According to r2SCAN, Ti3Se (I-4) has an unscreened free-carrier plasma energy ħω_p of 1.50 eV, a minimum unscreened plasma energy over polarizations of 1.23 eV, a lowest plasmon energy ħω_pl of 19.88 eV, a quasi-static Q_LSPR (−ε1/ε2) at 633 nm of 0.02, a solar energy absorption of an opaque layer of 42 % and a luminous transmittance T_lum for a 10 nm thin film of 21 %. According to r2SCAN+rVV10, C20H36N4O4P2S4 (P-1) has a number of 2p electrons per carbon atom in filled states of 2.8, an occupied C 2p band centre relative to the VBM of -5.26 eV, a number of 1s electrons per hydrogen atom in filled states of 0.6, an occupied H 1s band centre relative to the VBM of -5.52 eV, a number of 3p electrons per phosphorus atom in filled states of 1.5 and an occupied P 3p band centre relative to the VBM of -6.76 eV. At the r2SCAN level, Cu2MgSiSe2S2 (C2, no. 5) shows a Vzz at the Cu nucleus of -1.52 ×10²¹ V/m², a quadrupole asymmetry parameter for copper of 0.54, a Cu quadrupolar coupling constant CQ (absolute value) of 8.09 MHz, a Cu NQR frequency ν_NQR (highest line) of 4.23 MHz, a Vzz at the Mg nucleus of 1.25 ×10²¹ V/m² and a quadrupole asymmetry parameter for magnesium of 0.06. At the r2SCAN+rVV10 level, Sr2YScSe4 (P2/m, no. 10) shows an elastic constant C46 of 21.2 GPa. According to HSE06, AgCNH2S2 (I-42d, no. 122) has a calculated smallest direct gap of 3.04 eV and a calculated band gap with SOC of 2.94 eV. According to r2SCAN, Y3Cu8Zn (R3m, no. 160) has a width of the hyperbolic region of 0.00 eV and an average interband ε₂ between 800 and 2500 nm of 48. According to r2SCAN shifted to the HSE06 gap, CsSnSbF6 (P3, no. 143) has a long-wavelength refractive index of 1.62, a high-frequency dielectric constant of 2.62, a refractive index at a wavelength of 589 nm of 1.64, a birefringence in the long-wavelength limit of 0.073, a birefringence Δn at 589 nm of 0.083 and a νd of 34. According to r2SCAN, Mn2Ni4GaAl (P4/mmm, no. 123) has a (ρλ)_max (worst transport axis) of 12.9 ×10⁻¹⁶ Ω m² and a degree of transport spin polarisation of 58 %.